First-principles data

When NbFeTe5 [#11] is calculated with r²SCAN+rVV10, the NN Fe–Te separation is 2.63 Å, the nearest-neighbour spacing d(Te–Te) is 2.81 Å and the NN Nb–Te separation is 2.85 Å. We ran r²SCAN on TiHo4O4Se4 [#12] and found that its m_e* along b is 0.21 m0, its electron effective mass at 9° from the normal to the bc plane is 1.9 m0 and its electron effective mass at 9° from the c axis is 14 m0. We ran r²SCAN on Sn3La5Cl [#193] and found that its ε_2 at 3 eV excluding the intraband (Drude) term is 10 and its ε_2 at 5 eV excluding the intraband (Drude) term is 9.3. We ran r²SCAN on ZnRuTa [#63] and found that its ε_1 at 633 nm is 9.4 and its Im(ε) at 633 nm is 18. We ran r²SCAN+rVV10 on La6GeSb5 [C2/m] and found that its normalized first moment of the occupied Ge 4p projected density of states about E_F is -0.60 eV, its number of electrons in occupied 5s states per Sb atom is 1.5, its normalized first moment of the occupied Sb 5s projected density of states about E_F is -8.21 eV, its number of electrons in occupied 5p states per Sb atom is 3.8 and its normalized first moment of the occupied Sb 5p projected density of states about E_F is -1.42 eV. When Zn5Ni2Sr5 [#12] is calculated with r²SCAN, the ε_2 at 0.5 eV excluding the intraband (Drude) term is 72, the ε_2 at 0.75 eV excluding the intraband (Drude) term is 51, the ε_2 at 1 eV excluding the intraband (Drude) term is 34, the ε_2 at 1.25 eV excluding the intraband (Drude) term is 22, the ε_2 at 1.5 eV excluding the intraband (Drude) term is 15 and the ε_2 at 2 eV excluding the intraband (Drude) term is 11. When BiSrO3 [#167] is calculated with r²SCAN, the bare plasma frequency ω_pl is 3.35 eV, the root-mean-square Fermi velocity is 6.17 ×10⁵ m/s, the ρλ is 28.9 ×10⁻¹⁶ Ω m², the smallest intraband plasma frequency is 3.29 eV, the maximum Drude plasma frequency is 3.37 eV and the electrical resistivity times electron mean free path (ρ·λ) for transport along the best axis is 28.5 ×10⁻¹⁶ Ω m². When PdRhBa6 [#12] is calculated with r²SCAN+rVV10, the elastic shear modulus is 8.1 GPa, the Young's modulus of elasticity is 20.2 GPa, the Poisson coefficient is 0.24, the crystal density is 4.47 g/cm³, the inverse volume compressibility is 12.3 GPa and the universal anisotropy index (5G_V/G_R + K_V/K_R − 6) is 0.54.